| Compound | Functional | Remark | Result |
|---|---|---|---|
| amorphous Al₀.₅₅Zr₀.₃₄Ba₀.₁₁O₁.₆₂ | DFT-r2SCAN | a learned potential made the glass | ε(0) 13.8 |
| amorphous In72Sn28 oxide | r²SCAN+rVV10 | a learned potential made the glass | density (d) 6.832 g/cm^3; modulus of elasticity in tension 121 GPa; ⟨CN_cation⟩ 5.78; average bond length d_avg 2.138 angstrom; formation energy per atom (E_form) -1.78 eV/atom |